DFT results

We ran LDA on monoclinic Sc2YAlN4 in Cm (remark: doubtful: the gap is so narrow that the bands may be inverted) and found that its harmonic mean of the directional hole effective masses is 0.476 m₀. When orthorhombic PtNiAl2 in Pmn2_1 ((100) in-plane biaxial strain of -3%) is calculated with PBEsol, the longest center-to-vertex distance in the Pt coordination polyhedron is 2.704 Å and the out-of-plane strain normal to (100) is 2.591 %. We ran PET-OMat-S (machine-learned potential) on tetragonal DyCo2SnGe in I4mm (remark: without LO-TO splitting) and found that its highest phonon wavenumber at q = 0 (without LO–TO splitting) is 291 cm⁻¹. When orthorhombic SrPbZr2O6 in Pmm2 (ε_biax = +1.6% in the (010) plane, all other strains zero) is calculated with MACE-MPA-0 (machine-learned potential), the elastic strain energy is 6.576 meV per atom and the average in-plane normal stress (+ tensile, − compressive) is 4.112 GPa. When trigonal Ga2AsSb in P3m1 is calculated with r2SCAN, the lowest q = 0 optical phonon frequency ν_opt (minus sign if imaginary) is 46.78 cm⁻¹. We ran PBEsol on trigonal GaAlN2 in P3m1 ((0001) in-plane biaxial strain of +3%) (remark: doubtful) and found that its elastic strain energy is 25.17 meV per atom. We ran PBE on tetragonal Sr2ZrNbO6 in P4/mmm (at a pressure of 8 GPa) and found that its volume strain εV is -4.401 %. We ran LAK on trigonal PdPtPI in P3m1 (at the lattice parameters of PdPtAsI) and found that its calculated band gap is 0.00 eV.